DFT results

Q: What does r2SCAN+rVV10 give for the band of the rock of CH3 bonded to C (mixed with the rock of CH3 bonded to N; the 2nd highest in wavenumber of 4 such; 4 modes per cell) at the reacting site after the step O-H* + Hf(NEtMe)4 → O-Hf(NEtMe)3* + HNEtMe on amorphous SiO2 with 4.1 OH per nm² (1.5 nm² cell) (remark: such values missed their lab check in r2SCAN+rVV10; one small patch, and a learned potential made the glass; the product may have lower forms)?
A: The minimum harmonic wavenumber among the band's modes is 1079 cm-1 and the ω_harm (highest mode of the band) is 1097 cm-1.

Task: estimate the r²SCAN result for a threefold-coordinated Si atom with one dangling bond and three N neighbours, near the interface between Si3N4 and the polar faces of GaN (5.1 Å into the amorphous Si3N4 from interface 2, the N face, (000-1), of GaN against Si3N4, total charge 0, reaction: Si• + HF → Si-F + H) (remark: one path at one site in one model; a higher saddle may be missing; more than one step, with one saddle converged; not checked against measurements).
Answer: ΔETS vs. DB⁰ + HF(g) -0.15 eV

Task: estimate the LAK result for LaAuBi2 (#129) (r2SCAN-optimized geometry) (remark: without dispersion, so weakly bound layers or chains may lie too far apart).
Answer: Fermi velocity averaged over the Fermi surface 8.88 ×10⁵ m/s

Q: What does r²SCAN give for an O atom (bonded to 1 In and 3 Zn at 1.96 to 2.19 Å) in amorphous mixed oxide of indium, gallium and zinc in the atomic proportions 1:1:4 (pristine structure from quench run 3) (remark: such values missed their lab check; a learned potential made the glass)?
A: The C_Q (e²qQ/h) of ¹⁷O is -2.84 MHz and the asymmetry ηQ of the quadrupole coupling tensor is 0.46.